slab model of the tetragonal Hf<sub>0.5</sub>Zr<sub>0.5</sub>O<sub>2</sub> (110) surface (P42/nmc, free-standing, 7 cation layers), bare slab with cations ordered in alternating Hf and Zr planes, Miller indices for a 3.6 × 3.6 × 5.2 Å cell by r2SCAN+rVV10 (remark: not checked against measurements; the film left that phase as it relaxed, and what it became depends on the search) → effective coordination number (ECN) in cation layer 7, counting from the face with higher E<sub>vac</sub> 4.9
isolated slab with 8 metal-atom layers built from bulk ferroelectric Pca21 ZrO<sub>2</sub> in the (011) orientation, polar axis ∥ c, 1 (3 O → 2 N)/38 Å² per face by r2SCAN+rVV10 (remark: not checked against measurements; it may have no barrier to the lower form; only metastable) → layer-resolved ECoN, cation layer 7 from the positive (P+) polar surface 6.2, layer-resolved ECoN, cation layer 8 from the positive (P+) polar surface 4.8